DFT (r2SCAN) run on TaPt8Zn2 [C2/m, monoclinic] finished: ε1 at 633 nm = 0.51, imaginary relative permittivity (2nk) at 633 nm = 29
r²SCAN+rVV10 run on RbCeTeSe [R3m, rhombohedral] finished: electron mass m* in the basal (ab) plane = 13 m_0
r²SCAN+rVV10 run on Ba4SiTeI2 [P2/m, monoclinic] finished: mean Bader atomic volume of barium = 31.5 Å3, mean Bader atomic volume of silicon = 53.2 Å3, mean Bader atomic volume of tellurium = 55.7 Å3, mean Bader atomic volume of iodine = 57.2 Å3
r²SCAN + spin-orbit coupling run on CsSbF6 [R-3m] finished: valence-band spin splitting Δv = 0.00 meV, spin-splitting coefficient αVB = 0.00 eV Å, spin splitting of the conduction band = 0.00 meV, spin-splitting parameter α of the conduction band = 0.00 eV Å
r²SCAN+rVV10 run on Na2PuHf2Se6 [C2/m, monoclinic] finished: ΔEf = -1.58 eV/atom
DFT (r2SCAN) run on Zr3PdPt2Zn2In [Amm2] finished: interband ε2 at 0.5 eV = 69, interband ε2 at 0.75 eV = 35, interband ε2 at 1 eV = 21, interband ε2 at 1.25 eV = 19, interband ε2 at 1.5 eV = 21, interband ε2 at 2 eV = 27
r²SCAN+rVV10 run on Na3Bi2SbTe6 [C2/m, monoclinic] finished: energy above hull (E_hull) = 1 meV/atom, cohesive energy per atom = 2.80 eV/atom, mass density = 5.96 g/cm3, heat of formation with spin-orbit effects included = -0.560 eV/atom
r²SCAN+U run on RbNaNpBr6 [P-31c, trigonal] finished: magnetization M = 0.33 Bohr magnetons per atom
DFT (r2SCAN) run on Hf3GeP2 [Immm, orthorhombic] finished: occupation n_3p per P atom = 3.8, normalized first moment of the occupied P 3p projected density of states about EF = -4.52 eV
DFT (r2SCAN) run on Na6(AsF6)F6 [P-1, triclinic] finished: spin splitting between the valence band edges = 0.04 eV, opposite-spin conduction band edge above the CBM = 3.53 eV
DFT (r2SCAN) run on Rb4KCu3F12 [I4/mmm] finished: occupation n_2p per F atom = 5.7, F 2p-band center vs. VBM (occupied states) = -3.14 eV
DFT (r2SCAN) run on Cs2PdClF3 [Amm2, orthorhombic] finished: effective hole mass parallel to a = 1.2 m_0